We ran PBEsol on Ba₃SrFe₂S₉ [No. 156] (remark: not the ground state) and found that its net spin moment is 0.00 μB per atom.
When TiMnTe₄ [No. 12] (at p = 4 GPa) is calculated with MS1, the net spin moment is 0.56 μB per atom.
We ran r2SCAN on Fe₂Co₄AlGe [No. 129] and found that its net spin moment is 1.38 μB per atom.
When rutile VO₂ [No. 136] ([110] axis strained uniaxially by +1.5%) is calculated with PBEsol+U, the net spin moment is 0.33 μB per atom.